DFT results

Compound	Symmetry	Case	Functional	Cell volume per atom [Å3/atom]
PbSi6CGe6	Cm	+1% biaxial strain in the (001) plane	DFT-PBEsol	20.6
VMoP2	P-6m2	-	DFT-r2SCAN	13.9
Y₃Pt₂Au₃ intermetallic	P-62m, No. 189	-	DFT-PBEsol	20.7
barium lanthanum tantalum oxide (Ba₂LaTaO₆)	R-3, No. 148	ε_biax = -1.5% in the (11-20) plane	SevenNet-l3i5 (machine-learned potential)	16.3
MnCo2Pt5Ni2	P2/m	-	DFT-r2SCAN	13.5
BiSe2	P-1	-	PET-OMat-S+D3(BJ) (machine-learned potential)	28.5
silver(I) tricyanomethanide	Ima2, No. 46	ε_biax = -0.8% in the (010) plane	r2SCAN+D3(BJ)	14.9
Mg₅Ag₆In intermetallic	Immm, No. 71	-	PET-MAD-S 1.6 (machine-learned potential)	18.2
PtNi2	P-3m1	-	WC	12.4
hafnium zirconium boride (HfZrB₄)	P6/mmm, No. 191	ε_biax = -2% in the (10-10) plane	DFT-r2SCAN	9.7
C₂Cl₆Se	P2₁/m, No. 11	under 3 GPa pressure	PET-OMat-S+D3(BJ) (machine-learned potential)	21.4
Ru₃Ni₂Cu intermetallic	P4mm, No. 99	-	DFT-PBEsol	12.2